* hexagonal ScAuGe (space group P63mc), neutral germanium vacancy, periodic cell with 36 atoms: GGA-PBE (remark: doubtful) density of states within about 0.4 eV of the Fermi energy 0.350 states/eV per atom